First-principles data

lanthanum scandate in P3m1, No. 156, at 3 gigapascals / GGA-PBEsol / conduction-band effective mass 1.02 m_e
NaLiSb₂F₁₂ in R-3m, No. 166, +0.8% (10-10) biaxial strain / RPBE / conduction-band effective mass 1.16 m_e
ScGaAl₂N₄ in Pm, No. 6, -1.6% (001) biaxial strain / DFT-LDA / conduction-band effective mass 0.33 m_e
HfZrSn₂O₈ in Pmmm, No. 47 / GGA-PBE / conduction-band effective mass 0.30 m_e
yttrium oxytungstate in Cmce, No. 64 / GGA-PBEsol (remark: doubtful) / conduction-band effective mass 0.43 m_e
InMnBr₃ in R3m, No. 160 / GGA-PBEsol (remark: not the ground state; doubtful) / conduction-band effective mass 1.39 m_e
Bi₂Sb₂Se₃Te₃ in R3m, No. 160, -2% (0001) biaxial strain / PBE+D3(BJ) (remark: doubtful: the gap is so narrow that the bands may be inverted) / conduction-band effective mass 0.32 m_e
Cd₂VAsO₇ in C2/m, No. 12 / DFT-LDA / conduction-band effective mass 1.91 m_e
SnGe₂Si₃N₈ in Pm, No. 6, at 5 gigapascals / SCAN / conduction-band effective mass 0.38 m_e
HgZn₅Se₆ in Pm, No. 6, -1% (001) biaxial strain / DFT-LDA / conduction-band effective mass 0.06 m_e
SnGeSi2O8 in Imm2, +1% biaxial strain in the (010) plane / GGA-PBEsol / conduction-band effective mass 0.29 m_e
Na6Se2O8FCl in Fm-3m / MS2 / conduction-band effective mass 0.54 m_e